Crystal & Space group & System & Functional & Mean atomic volume [Å3/atom] \\
\hline
triclinic C6H16B2Cl4N2 & P-1, #2 & biaxially strained by +1.5% in the (001) plane & r2SCAN+D3(BJ) & 10 \\